K₂YHf₂O₂N₃ [R-3m, no. 166], temperature: 300 by Boltzmann equation in PET-MAD, on a structure that the potential relaxed and DFT didn't -> relative weight of the Wigner coherence term in κ_lat at 300 K (BTE with an ML interatomic potential) 3.14 %, 4ph share of the total scattering rate of heat-carrying phonons at 300 K (phonon BTE with an ML potential) 12.1 %, Λ50 at 300 K (phonon BTE, MLIP) 15.8 nm, aa component of the lattice thermal conductivity tensor at 300 K (phonon Boltzmann equation, ML interatomic potential) 10.87 W/(m K), bb component of the lattice thermal conductivity tensor at 300 K (BTE with MLIP force constants) 10.87 W/(m K), c-axis phonon thermal conductivity κph at T = 300 K (Boltzmann transport equation, MLFF) 2.06 W/(m K)
LiCuIn₂Te₄ [I-4, no. 82], temperature: 300 by Boltzmann equation in PET-MAD, on a structure that the potential relaxed and DFT didn't -> relative weight of the Wigner coherence term in κ_lat at 300 K (BTE with an ML interatomic potential) 0.76 %, 4ph share of the total scattering rate of heat-carrying phonons at 300 K (phonon BTE with an ML potential) 18.6 %, Λ50 at 300 K (phonon BTE, MLIP) 169.4 nm, aa component of the lattice thermal conductivity tensor at 300 K (phonon Boltzmann equation, ML interatomic potential) 6.37 W/(m K), bb component of the lattice thermal conductivity tensor at 300 K (BTE with MLIP force constants) 6.37 W/(m K), c-axis phonon thermal conductivity κph at T = 300 K (Boltzmann transport equation, MLFF) 6.76 W/(m K)
RbCuO [I4₁/acd, no. 142], temperature: 300 by Boltzmann equation in PET-MAD, on a structure that the potential relaxed and DFT didn't -> relative weight of the Wigner coherence term in κ_lat at 300 K (BTE with an ML interatomic potential) 43.26 %, 4ph share of the total scattering rate of heat-carrying phonons at 300 K (phonon BTE with an ML potential) 24.2 %, Λ50 at 300 K (phonon BTE, MLIP) 10.4 nm, aa component of the lattice thermal conductivity tensor at 300 K (phonon Boltzmann equation, ML interatomic potential) 0.49 W/(m K), bb component of the lattice thermal conductivity tensor at 300 K (BTE with MLIP force constants) 0.49 W/(m K), c-axis phonon thermal conductivity κph at T = 300 K (Boltzmann transport equation, MLFF) 0.83 W/(m K)
InGa2N3 [Imm2], temperature: 300 by Boltzmann equation in PET-MAD, on a structure that the potential relaxed and DFT didn't -> relative weight of the Wigner coherence term in κ_lat at 300 K (BTE with an ML interatomic potential) 0.10 %, 4ph share of the total scattering rate of heat-carrying phonons at 300 K (phonon BTE with an ML potential) 4.9 %, Λ50 at 300 K (phonon BTE, MLIP) 200.4 nm, aa component of the lattice thermal conductivity tensor at 300 K (phonon Boltzmann equation, ML interatomic potential) 95.09 W/(m K), bb component of the lattice thermal conductivity tensor at 300 K (BTE with MLIP force constants) 65.17 W/(m K), c-axis phonon thermal conductivity κph at T = 300 K (Boltzmann transport equation, MLFF) 71.14 W/(m K)
Ba2Sr2AlAsO8 [Pc], temperature: 300 by Boltzmann equation in PET-MAD, on a structure that the potential relaxed and DFT didn't -> relative weight of the Wigner coherence term in κ_lat at 300 K (BTE with an ML interatomic potential) 47.45 %, 4ph share of the total scattering rate of heat-carrying phonons at 300 K (phonon BTE with an ML potential) 16.0 %, Λ50 at 300 K (phonon BTE, MLIP) 3.5 nm, bb component of the lattice thermal conductivity tensor at 300 K (BTE with MLIP force constants) 0.97 W/(m K), c-axis phonon thermal conductivity κph at T = 300 K (Boltzmann transport equation, MLFF) 0.78 W/(m K)
B-Nb₂O₅, temperature: 300 by Boltzmann equation in PET-MAD, on a structure that the potential relaxed and DFT didn't -> relative weight of the Wigner coherence term in κ_lat at 300 K (BTE with an ML interatomic potential) 10.00 %, 4ph share of the total scattering rate of heat-carrying phonons at 300 K (phonon BTE with an ML potential) 6.0 %, Λ50 at 300 K (phonon BTE, MLIP) 18.1 nm, aa component of the lattice thermal conductivity tensor at 300 K (phonon Boltzmann equation, ML interatomic potential) 5.17 W/(m K), bb component of the lattice thermal conductivity tensor at 300 K (BTE with MLIP force constants) 4.72 W/(m K), c-axis phonon thermal conductivity κph at T = 300 K (Boltzmann transport equation, MLFF) 6.15 W/(m K); vs measured: Nb2O5 (amorphous): thermal conductivity 1.1 W/(m K) (film, 298 K, after heating to 500 C, picosecond thermoreflectance), thermal conductivity 1 W/(m K) (film, 298 K, before heating, picosecond thermoreflectance)
TlLa2VW2O12 [P-1], temperature: 300 by Boltzmann equation in PET-MAD, on a structure that the potential relaxed and DFT didn't -> relative weight of the Wigner coherence term in κ_lat at 300 K (BTE with an ML interatomic potential) 56.32 %, 4ph share of the total scattering rate of heat-carrying phonons at 300 K (phonon BTE with an ML potential) 11.7 %, Λ50 at 300 K (phonon BTE, MLIP) 1.1 nm, aa component of the lattice thermal conductivity tensor at 300 K (phonon Boltzmann equation, ML interatomic potential) 1.01 W/(m K), bb component of the lattice thermal conductivity tensor at 300 K (BTE with MLIP force constants) 0.78 W/(m K), c-axis phonon thermal conductivity κph at T = 300 K (Boltzmann transport equation, MLFF) 0.57 W/(m K)
LuAsO4 [I41/amd], temperature: 300 by Boltzmann equation in PET-MAD, on a structure that the potential relaxed and DFT didn't -> relative weight of the Wigner coherence term in κ_lat at 300 K (BTE with an ML interatomic potential) 2.92 %, 4ph share of the total scattering rate of heat-carrying phonons at 300 K (phonon BTE with an ML potential) 4.9 %, Λ50 at 300 K (phonon BTE, MLIP) 47.5 nm, aa component of the lattice thermal conductivity tensor at 300 K (phonon Boltzmann equation, ML interatomic potential) 8.19 W/(m K), bb component of the lattice thermal conductivity tensor at 300 K (BTE with MLIP force constants) 8.19 W/(m K), c-axis phonon thermal conductivity κph at T = 300 K (Boltzmann transport equation, MLFF) 12.17 W/(m K)
MgZn₂O₃ [I-4m2, no. 119], temperature: 300 by Boltzmann equation in PET-MAD, on a structure that the potential relaxed and DFT didn't -> relative weight of the Wigner coherence term in κ_lat at 300 K (BTE with an ML interatomic potential) 0.57 %, 4ph share of the total scattering rate of heat-carrying phonons at 300 K (phonon BTE with an ML potential) 7.1 %, Λ50 at 300 K (phonon BTE, MLIP) 129.8 nm, aa component of the lattice thermal conductivity tensor at 300 K (phonon Boltzmann equation, ML interatomic potential) 40.06 W/(m K), bb component of the lattice thermal conductivity tensor at 300 K (BTE with MLIP force constants) 40.06 W/(m K), c-axis phonon thermal conductivity κph at T = 300 K (Boltzmann transport equation, MLFF) 27.39 W/(m K)
CuIn₂PS₂ [I-4m2, no. 119], temperature: 300 by Boltzmann equation in PET-MAD, on a structure that the potential relaxed and DFT didn't -> relative weight of the Wigner coherence term in κ_lat at 300 K (BTE with an ML interatomic potential) 1.28 %, 4ph share of the total scattering rate of heat-carrying phonons at 300 K (phonon BTE with an ML potential) 21.8 %, Λ50 at 300 K (phonon BTE, MLIP) 160.4 nm, aa component of the lattice thermal conductivity tensor at 300 K (phonon Boltzmann equation, ML interatomic potential) 8.71 W/(m K), bb component of the lattice thermal conductivity tensor at 300 K (BTE with MLIP force constants) 8.71 W/(m K), c-axis phonon thermal conductivity κph at T = 300 K (Boltzmann transport equation, MLFF) 6.33 W/(m K)
TlMnGaO5 [Pbam], temperature: 300 by Boltzmann equation in PET-OMat, on a structure that the potential relaxed and DFT didn't -> relative weight of the Wigner coherence term in κ_lat at 300 K (BTE with an ML interatomic potential) 28.21 %, 4ph share of the total scattering rate of heat-carrying phonons at 300 K (phonon BTE with an ML potential) 11.4 %, Λ50 at 300 K (phonon BTE, MLIP) 4.5 nm, aa component of the lattice thermal conductivity tensor at 300 K (phonon Boltzmann equation, ML interatomic potential) 1.72 W/(m K), bb component of the lattice thermal conductivity tensor at 300 K (BTE with MLIP force constants) 1.80 W/(m K), c-axis phonon thermal conductivity κph at T = 300 K (Boltzmann transport equation, MLFF) 2.80 W/(m K)
AlSi2C2N [P63mc], temperature: 300 by Boltzmann equation in PET-MAD, on a structure that the potential relaxed and DFT didn't -> relative weight of the Wigner coherence term in κ_lat at 300 K (BTE with an ML interatomic potential) 0.08 %, 4ph share of the total scattering rate of heat-carrying phonons at 300 K (phonon BTE with an ML potential) 1.5 %, Λ50 at 300 K (phonon BTE, MLIP) 412.2 nm, aa component of the lattice thermal conductivity tensor at 300 K (phonon Boltzmann equation, ML interatomic potential) 300.20 W/(m K), bb component of the lattice thermal conductivity tensor at 300 K (BTE with MLIP force constants) 300.20 W/(m K), c-axis phonon thermal conductivity κph at T = 300 K (Boltzmann transport equation, MLFF) 202.53 W/(m K)
Li₂CaSiO₄ [I-42m, no. 121], temperature: 300 by Boltzmann equation in PET-MAD, on a structure that the potential relaxed and DFT didn't -> relative weight of the Wigner coherence term in κ_lat at 300 K (BTE with an ML interatomic potential) 5.12 %, 4ph share of the total scattering rate of heat-carrying phonons at 300 K (phonon BTE with an ML potential) 11.9 %, Λ50 at 300 K (phonon BTE, MLIP) 19.5 nm, aa component of the lattice thermal conductivity tensor at 300 K (phonon Boltzmann equation, ML interatomic potential) 8.49 W/(m K), bb component of the lattice thermal conductivity tensor at 300 K (BTE with MLIP force constants) 8.49 W/(m K), c-axis phonon thermal conductivity κph at T = 300 K (Boltzmann transport equation, MLFF) 5.37 W/(m K)
BaSr₄MgSiTe₄ [P4/nmm, no. 129], temperature: 300 by Boltzmann equation in PET-MAD, on a structure that the potential relaxed and DFT didn't -> relative weight of the Wigner coherence term in κ_lat at 300 K (BTE with an ML interatomic potential) 4.04 %, 4ph share of the total scattering rate of heat-carrying phonons at 300 K (phonon BTE with an ML potential) 11.3 %, Λ50 at 300 K (phonon BTE, MLIP) 23.1 nm, aa component of the lattice thermal conductivity tensor at 300 K (phonon Boltzmann equation, ML interatomic potential) 6.22 W/(m K), bb component of the lattice thermal conductivity tensor at 300 K (BTE with MLIP force constants) 6.22 W/(m K), c-axis phonon thermal conductivity κph at T = 300 K (Boltzmann transport equation, MLFF) 1.79 W/(m K)
Cs₂AgCdGaSe₄ [Pbcn, no. 60], temperature: 300 by Boltzmann equation in PET-MAD, on a structure that the potential relaxed and DFT didn't -> relative weight of the Wigner coherence term in κ_lat at 300 K (BTE with an ML interatomic potential) 28.06 %, 4ph share of the total scattering rate of heat-carrying phonons at 300 K (phonon BTE with an ML potential) 16.6 %, Λ50 at 300 K (phonon BTE, MLIP) 11.2 nm, aa component of the lattice thermal conductivity tensor at 300 K (phonon Boltzmann equation, ML interatomic potential) 0.47 W/(m K), bb component of the lattice thermal conductivity tensor at 300 K (BTE with MLIP force constants) 0.50 W/(m K), c-axis phonon thermal conductivity κph at T = 300 K (Boltzmann transport equation, MLFF) 0.42 W/(m K)
MgVO₃ [Cmcm, no. 63], temperature: 300 by Boltzmann equation in PET-OMat, on a structure that the potential relaxed and DFT didn't -> relative weight of the Wigner coherence term in κ_lat at 300 K (BTE with an ML interatomic potential) 2.90 %, 4ph share of the total scattering rate of heat-carrying phonons at 300 K (phonon BTE with an ML potential) 20.0 %, Λ50 at 300 K (phonon BTE, MLIP) 48.3 nm, aa component of the lattice thermal conductivity tensor at 300 K (phonon Boltzmann equation, ML interatomic potential) 10.81 W/(m K), bb component of the lattice thermal conductivity tensor at 300 K (BTE with MLIP force constants) 10.65 W/(m K), c-axis phonon thermal conductivity κph at T = 300 K (Boltzmann transport equation, MLFF) 10.99 W/(m K)